## first intermediate in the aqueous cleavage of the Si-Sn bond of SiF3-SnH3 (a cluster model of SiGeSn) by F⁻, 3 further explicit waters, etchant at 1 mol/L, associative path; at this point: adduct
B3LYP-D4/C-PCM results
Si(central)–Sn(leaving) bond length: 2.584 Å

## third intermediate in the aqueous cleavage of the Si-Sn bond of SiF3-SnH3 (a cluster model of SiGeSn) by OH⁻, 3 further explicit waters, etchant at 1 mol/L, associative path; at this point: with the bond broken and a new group on the center
B3LYP-D4/C-PCM results
Si(central)–Sn(leaving) bond length: 5.473 Å

## the third intermediate in the aqueous cleavage of the Si-Sn bond of SiH3-SnH3 (a cluster model of SiGeSn) by F⁻, 3 further explicit waters, etchant at 1 mol/L, associative path; at this point: with the bond broken and a new group on the center
B3LYP-D4/C-PCM results
Si(central)–Sn(leaving) bond length: 5.941 Å

## intermediate in the aqueous oxidation of the Si-Sn bond of SiF3-SnH3 (a cluster model of SiGeSn) by H2O2, 3 further explicit waters, etchant at 1 mol/L, multistep oxidation; at this point: adduct
B3LYP-D4/C-PCM results
Si(central)–Sn(leaving) bond length: 2.608 Å
silicon–oxygen distance in the new bond: 1.797 Å
bond angle between the newly attached and departing groups: 85 °

## the second transition state in the aqueous cleavage of the Si-Sn bond of SiF3-SnH3 (a cluster model of SiGeSn) by HF2⁻, 3 further explicit waters, etchant at 1 mol/L, associative path; at this point: Si-F forms and H transfer
B3LYP-D4/C-PCM results
Si(central)–Sn(leaving) bond length: 2.603 Å
imaginary frequency (absolute value): 137 cm^-1
silicon–fluorine separation along the forming bond: 2.395 Å
∠(incoming group···central atom–leaving group): 78 °

## second transition state of Si-Sn bond rupture in the wet etching of SiGeSn by aqueous OH⁻ (cluster model SiF3-SnH3), 3 further explicit waters, etchant at 1 mol/L, associative path; at this point: Si-Sn breaks
B3LYP-D4/C-PCM results
Si(central)–Sn(leaving) bond length: 3.203 Å
imaginary frequency (absolute value): 79 cm^-1

## first activated complex formed when an aqueous OH⁻ ion breaks the silicon–tin bond of the SiGeSn model compound Si(OH)3-SnH3, 3 further explicit waters, etchant at 1 mol/L, associative path; at this point: Si-O forms and H transfer
B3LYP-D4/C-PCM results
Si(central)–Sn(leaving) bond length: 2.561 Å
imaginary frequency (absolute value): 140 cm^-1
silicon–oxygen separation along the forming bond: 2.460 Å
∠(incoming group···central atom–leaving group): 78 °

## the third intermediate in the aqueous cleavage of the Si-Sn bond of SiH3-SnH3 (a cluster model of SiGeSn) by HF2⁻, 3 further explicit waters, etchant at 1 mol/L, associative path; at this point: with the bond broken and a new group on the center
B3LYP-D4/C-PCM results
Si(central)–Sn(leaving) bond length: 4.517 Å

## first transition state in the aqueous oxidation of the Si-Sn bond of SiH3-SnH3 (a cluster model of SiGeSn) by HO2⁻, 3 further explicit waters, etchant at 1 mol/L, multistep oxidation; at this point: Si-O forms
B3LYP-D4/C-PCM results
Si(central)–Sn(leaving) bond length: 2.567 Å
imaginary frequency (absolute value): 78 cm^-1
silicon–oxygen separation along the forming bond: 2.370 Å
∠(incoming group···central atom–leaving group): 80 °

## first intermediate in the cleavage of the Si–Sn bond of the SiGeSn cluster model Si(OH)3-SnH3 by HF in aqueous solution, 3 further explicit waters, etchant at 1 mol/L, associative path; at this point: adduct
B3LYP-D4/C-PCM results
Si(central)–Sn(leaving) bond length: 2.598 Å
silicon–fluorine distance in the new bond: 1.756 Å
bond angle between the newly attached and departing groups: 87 °

## first intermediate in the aqueous cleavage of the Si-Sn bond of SiH3-SnH3 (a cluster model of SiGeSn) by F⁻, 3 further explicit waters, etchant at 1 mol/L, associative path; at this point: adduct
B3LYP-D4/C-PCM results
Si(central)–Sn(leaving) bond length: 3.044 Å
silicon–fluorine distance in the new bond: 1.733 Å
bond angle between the newly attached and departing groups: 180 °

## the third transition state in the aqueous cleavage of the Si-Sn bond of Si(OH)3-SnH3 (a cluster model of SiGeSn) by F⁻, 3 further explicit waters, etchant at 1 mol/L, associative path; at this point: H transfer
B3LYP-D4/C-PCM results
Si(central)–Sn(leaving) bond length: 4.099 Å
imaginary frequency (absolute value): 1139 cm^-1